First-principles data

H-covered Si(100)-(2×1) at 1 ML (one H per dimer atom), reaction Si-H* + AlMe2(OiPr) → Si-AlMe(OiPr)* + CH4 (ligand exchange on a hydrogen-ended surface), A = 1.18 nm² per surface cell; r²SCAN+rVV10 (remark: not checked against measurements); adsorption energy before reaction (negative if bound) -0.55 eV; energy change on going from the separated reactants to the separated products -0.79 eV; energy of the adsorbed products relative to the separated reactants, before desorption -0.99 eV; E_des (product) 0.20 eV
low-cristobalite SiO2(101) with 4.9 single silanol groups per square nanometre, reaction O-SiH2I* + NH3 → O-SiH2(NH2)* + HI (co-reactant's ligand exchange; following O-H* + SiH2I2 → O-SiH2I* + HI; the grafted Si is bonded to one O of the surface), A = 1.63 nm² per surface cell; HSE06-D3(BJ)//r²SCAN+rVV10 (remark: not checked against measurements); adsorption energy before reaction (negative if bound) -0.70 eV; energy change on going from the separated reactants to the separated products 0.13 eV; energy of the adsorbed products relative to the separated reactants, before desorption -0.31 eV; E_des (product) 0.45 eV